First-principles data

[RPBE] C11b molybdenum disilicide(1 1 0), slab: large: E_ads(F) from RPBE = -0.76 eV
[RPBE] tetragonal BaNi2As2 in I4/mmm, (001) surface, slab: large: E_ads(F) from RPBE = -2.041 eV
[RPBE] tetragonal HfRu2Ti(1 1 0) in P4/mmm, slab: large: E_ads(F) from RPBE = -1.73 eV
[RPBE] TaMoN in P4/nmm, (001) surface, slab: large: E_ads(F) from RPBE = -1.576 eV